Simulation summary

K₂Sr₂OI₄ in Ibam, #72 by r2SCAN+rVV10 => net moment 0.00 μB per atom
ErRe₂SiC in Cmcm, #63 by r²SCAN (remark: 4f moments left out) => net moment 0.00 μB per atom
ScRhH4 in Cmcm by r²SCAN => net moment 0.00 μB per atom
Zr₂BTe in P6₃/mmc, #194 by GGA-PBE => net moment 0.00 μB per atom
LiTh₃AsO₅ in R3̄m, #166 by r²SCAN => net moment 0.00 μB per atom
NiPtP₄ in P2₁/c, #14 by r2SCAN+rVV10 => net moment 0.00 μB per atom
TlCuO in Cmcm, #63 by HSE => net moment 0.00 μB per atom
Na₂LuInO₄ in C2/m, #12 by r2SCAN+rVV10 => net moment 0.00 μB per atom
KIrCdH₆ in F4̄3m, #216 by vdW-DF3-opt2 => net moment 0.00 μB per atom
Na₂Ta₂O₅F₂ in Ima2, #46 by r²SCAN => net moment 0.00 μB per atom
RuBeGe in P4/nmm, #129 by r²SCAN => net moment 0.00 μB per atom
ZnBr₂O₄ in I4̄2d, #122 by r²SCAN => net moment 0.00 μB per atom
LuZnF₅ in I4̄, #82 by r²SCAN => net moment 0.00 μB per atom
Rb₂(N₃)Br in P4/mbm, #127 by r2SCAN+rVV10 => net moment 0.00 μB per atom
HfNi₂Si₂ in I4/mmm, #139 by r²SCAN => net moment 0.00 μB per atom
PI₃ (phosphorus(III) iodide) in R3, #146 by r2SCAN+rVV10 => net moment 0.00 μB per atom